| Formula | System | Method | Remark | Result |
|---|---|---|---|---|
| formation of Al(N(CH3)2)2F* and TiF3* from Al(N(CH3)2)2* and TiF4* on the Al termination of Al3Ti(110) | - | r2SCAN+rVV10//rev-vdW-DF2 | this method puts whole depositions too far uphill; may include the slab's own magnetism | reaction energy (each species adsorbed separately) 0.26 eV |
| SiHCH3* → SiCH3* + H* on Co/Si-terminated CoSi(100) | - | r2SCAN+rVV10//rev-vdW-DF2 | not checked against measurements; the slab's lower magnetic state isn't used | reaction energy (each species adsorbed separately) 0.37 eV |
| splitting of adsorbed Ta(NH)Cl into adsorbed TaNCl and one hydrogen adatom on the nitrogen-terminated (10-11) plane of epsilon-phase TaN | - | optB88-vdW//rev-vdW-DF2 | this method puts whole depositions too far uphill | reaction energy (each species adsorbed separately) -0.67 eV |
| otherwise H-terminated 4H-SiC(000-1) with bilayer steps | reaction CH3* + H* → CH2* + H2(g) (elimination from an adsorbed fragment; the group's H leaves with the other site's H, and its C atom bonds to that site) at an atom of a step's edge and the lower terrace's nearest (Si-CH3 and C-H), A = 2.62 nm² per surface cell | r2SCAN+rVV10 | not checked against measurements | reaction energy (to the separated products) 2.63 eV; reaction energy (to the adsorbed products, before desorption) 2.59 eV; desorption energy of the gaseous product 0.04 eV |
| bare tantalum(110) | reaction MoOCl4 → MoOCl3* + Cl*, A = 1.23 nm² per cell | optB88-vdW//r2SCAN+rVV10 | not checked against measurements; other bonds change too | reaction energy (from the separated reactants to the adsorbed products, with the surface annealed) -8.57 eV |
| reaction TaHCp2* → TaCp2* + H* on Si-terminated TaSi2(10-12) | - | optB88-vdW//rev-vdW-DF2 | this method puts whole depositions too far uphill | reaction energy (each species adsorbed separately) 0.30 eV |
| reaction Ti(N(CH3)2)(Cp)* → Ti(Cp)* + N(CH3)2* on Si-terminated C49-TiSi2(021) (axes a < c < b) | - | r2SCAN+rVV10//rev-vdW-DF2 | this method puts whole depositions too far uphill | reaction energy (each species adsorbed separately) -0.88 eV |
| hydroxyl-covered α-Al2O3(0001) surface bearing 15.3 bridging OH groups nm⁻² | reaction O-SiMe3* + Al2Me6 → O-Al2Me5* + SiMe4 (inhibitor's displacement; following O-H* + SiMe3(NMe2) → O-SiMe3* + HNMe2; the grafted Si is bonded to one O of the surface), A = 1.37 nm² per surface cell | r2SCAN+rVV10 | not checked against measurements; other bonds change too | reaction energy (from the separated reactants to the separated products) -0.63 eV; reaction energy (from the separated reactants to the adsorbed products, before desorption) -1.17 eV; desorption energy of the gaseous product 0.55 eV |
| (110) face of silicon in which every outermost atom carries one hydrogen atom | reaction Si-H* + PH3 → Si-PH2* + H2, A = 1.25 nm² per cell | r2SCAN+rVV10 | not checked against measurements | reaction energy (from the separated reactants to the adsorbed products) -0.19 eV; reaction energy (from the separated reactants to the separated products) -0.17 eV; desorption energy of the gaseous product 0.03 eV |
| the reaction AlCl* → Al* + Cl* on Al/Ir-terminated IrAl(110) | - | optB88-vdW//rev-vdW-DF2 | this method puts whole depositions too far uphill | reaction energy (each species adsorbed separately) 1.08 eV |
| bare ruthenium(0001) | reaction [C6H6N]* + Ru(cymene)(chd) → [C6H6N]Ru(cymene)* + chd (Ru(cymene)(chd) = (1,3-cyclohexadiene)(p-cymene)ruthenium) at a full inhibitor layer of aniline (bound by aniline → C6H6N* + ½ H2; 1.9 per nm²), less one molecule per cell,, A = 1.57 nm² per cell | optB88-vdW//r2SCAN+rVV10 | not checked against measurements | reaction energy (from the separated reactants to the adsorbed products) -1.66 eV |
| the reaction HCN* → CN* + H* on Si-terminated NiSi2(111) | - | RPBE//rev-vdW-DF2 | not checked against measurements | reaction energy (each species adsorbed separately) -0.26 eV |
| bare Mo(110) | reaction C4H10N* → C4H8 + NH2* at a full inhibitor layer of butylamine (bound by BuNH2 → C4H10N* + ½ H2; 5.9 per nm²), 1.54 nm² cell | RPBE//r2SCAN+rVV10 | r2SCAN+rVV10 missed its lab check on layers' densities and losses | reaction energy (to the adsorbed products) 1.46 eV; reaction energy (to the separated products) 0.15 eV; desorption energy of the gaseous product -1.31 eV |
| NbI* + * → Nb* + I* on Si-terminated NbSi2(10-12), with * a surface site | - | RPBE//rev-vdW-DF2 | this method puts whole depositions too far uphill; the surface itself rearranges | reaction energy (each species adsorbed separately) 0.87 eV |
| a-Si3N4 (NH2 areal density = 4.3 nm⁻², NH areal density = 4.3 nm⁻²) | etch step (*N)2(*NH)Si(NH2) + H2O(g) → (*N)2(*NH)Si(OH) + NH3(g) (H2O replacing NH2), at the Si atom initially coordinated to four N atoms at 1.71, 1.71, 1.81 and 1.85 Å, breaking the 1.71 Å bond, 1.16 nm² supercell | r2SCAN+rVV10 | not checked against measurements; its edge-sharing tetrahedra may be unusually reactive; one patch of a glass that a learned potential made; one site of one small amorphous model; other bonds change too; the surface is metastable, as it has a lower form | reaction energy (from the separated reactants to the separated products) -0.21 eV; reaction energy (from the separated reactants to the adsorbed products, before desorption) -0.76 eV |
| CH2CHCHCHO(ads) → CH2CHCHCO(ads) + H(ads) on the Rh(211) surface | - | r2SCAN+rVV10//rev-vdW-DF2 | not checked against measurements; the slab's lower magnetic state isn't used | reaction energy (each species adsorbed separately) 0.03 eV |
| the reaction AlCl2F* → AlCl2* + F* on Al/Rh-terminated RhAl(110) | - | rev-vdW-DF2 | this method puts whole depositions too far uphill | reaction energy (each species adsorbed separately) 0.63 eV |
| amorphous HfO2 with 6.7 OH per nm² | reaction [C4H10O3Si]H* + HfCp(NMe2)3 → [C4H10O3Si]Hf(C5H5)(NMe2)2* + HNMe2 (HfCp(NMe2)3 = (cyclopentadienyl)tris(dimethylamido)hafnium) at a full inhibitor layer of butyltrihydroxysilane (bound by Si(nBu)(OH)3 + OH* → SiC4H11O3* + H2O; 4.2 per nm²), less one molecule per cell,, 1.19 nm² cell | rev-vdW-DF2//r2SCAN+rVV10 | not checked against measurements; one patch of a glass that a learned potential made; the reference layer relaxed to a lower form; the separated products may be too high | reaction energy (from the separated reactants to the separated products) -1.21 eV |
| the reaction H2O* + I* → HI* + OH* on Si-terminated IrSi(011) (axes b < a < c) | - | RPBE//rev-vdW-DF2 | not checked against measurements | reaction energy (each species adsorbed separately) 0.58 eV |
| pristine TiN(100) | reaction Ru(PhEt)(Et-chd) → Ru(PhEt)* + Et-chd* (Ru(PhEt)(Et-chd) = (1-ethyl-1,4-cyclohexadiene)(ethylbenzene)ruthenium) at a full inhibitor layer of trimethoxy(propyl)silane (bound by Si(nPr)(OMe)3 → SiC5H13O2* + CH3O*; 1.7 per nm²), less one molecule per cell,, A = 1.78 nm² per cell | optB88-vdW//r2SCAN+rVV10 | not checked against measurements | reaction energy (from the separated reactants to the adsorbed products) -2.14 eV |
| the reaction CH3CH(CH3)NCHCHNC(CH3)CH3* → CH3CH(CH3)NCHCHNC(CH2)CH3* + H* on Ni/Si-terminated NiSi(111) | - | rev-vdW-DF2 | not checked against measurements; the surface itself rearranges | reaction energy (each species adsorbed separately) -0.84 eV |
| OH-terminated amorphous SiO2 (4.1 OH nm⁻²) | reaction [C6H4N3]* + Mo(CO)6 → [C6H4N3]Mo(CO)5* + CO at a full inhibitor layer of benzotriazole (bound by benzotriazole + OH* → C6H4N3* + H2O; 2.1 per nm²), less one molecule per cell,, A = 1.45 nm² per cell | HSE06-D3(BJ)//r2SCAN+rVV10 | not checked against measurements; one patch of a glass that a learned potential made; the reference layer relaxed to a lower form; the slab has a lower form | reaction energy (from the separated reactants to the adsorbed products) 0.17 eV; reaction energy (from the separated reactants to the separated products) 0.38 eV |
| borosilicate glass with four B to 15 Si (modelled as Si30B8O72) | reaction Si-O + H2O → Si-OH + H-O of one molecule with one Si-O bond, mean over 3 typical bonds | r2SCAN+rVV10 | this method missed its lab check on reaction energies; the glass is a bond-switching model | reaction energy (from the free gas and the empty glass, negative if favourable) 0.30 eV |
| the reaction Al(N(CH3)2)(Cp)* → Al(N(CH3)2)* + (Cp)* on Al-terminated RuAl(100) | - | optB88-vdW//rev-vdW-DF2 | this method puts whole depositions too far uphill | reaction energy (each species adsorbed separately) 0.11 eV |
| model of the native oxide film on cobalt, wurtzite CoO(0001) with bridging OH at a surface density of 5.7 nm⁻² | reaction HfCl4 → HfCl3* + Cl*, A = 1.40 nm² per cell | r2SCAN+rVV10 | not checked against measurements | reaction energy (from the separated reactants to the adsorbed products, with the surface annealed) -3.60 eV |
| PF3* → PF2* + F* on Al/Ni-terminated NiAl(110) | - | rev-vdW-DF2 | not checked against measurements | reaction energy (each species adsorbed separately) -0.15 eV |
| organosilicate glass (SiCOH) with two methyl groups to three Si (modelled as Si27C18O45H54) | reaction Si-O + H2 → Si-H + H-O of one molecule with one Si-O bond, at one 1.64 Å bond picked for a low transition state, with the attacked Si bonded to 3 O and 1 C, and the leaving O to 2 Si at an angle of 127° to the bond | r2SCAN+rVV10 | this method missed its lab check on reaction energies; the glass is a bond-switching model | reaction energy (from the free gas and the empty glass, negative if favourable) 1.07 eV |
| H-covered Si(001)-2×1 | reaction H(g) + H* → H2(g) (abstraction by a radical) at a surface Ge atom next to Si, 2.36 nm² cell | RPBE//r2SCAN+rVV10 | not checked against measurements | reaction energy (from the separated reactants to the separated products) -1.55 eV; reaction energy (from the separated reactants to the adsorbed products, before desorption) -1.55 eV; desorption energy of the gaseous product 0.00 eV |
| dissociation of adsorbed cyclo[C(CH2CH3)(SiI3)CHCHCHCH] into adsorbed EtCp and SiI3 on the Ni-terminated δ-Ni2Si(100) surface (lattice parameters b < a < c) | - | r2SCAN+rVV10//rev-vdW-DF2 | not checked against measurements | reaction energy (each species adsorbed separately) -2.55 eV |
| Al(C2H5)F* dissociation to AlF* + C2H5* on Al3Ta(110)-Al | - | r2SCAN+rVV10//rev-vdW-DF2 | this method puts whole depositions too far uphill | reaction energy (each species adsorbed separately) 0.99 eV |
| reaction Mo((CH3)3CN)2(HN(CH3)2)(NH)* → Mo((CH3)3CN)2(NH)* + HN(CH3)2* on Mo/N-terminated β-Mo2N(001) | - | r2SCAN+rVV10//rev-vdW-DF2 | this method puts whole depositions too far uphill | reaction energy (each species adsorbed separately) -0.94 eV |
| cyclo[CH2CHCHCHCHCH](ad) → C6H6(ad) + H(ad) on copper (111) | - | RPBE//rev-vdW-DF2 | not checked against measurements | reaction energy (each species adsorbed separately) -0.89 eV |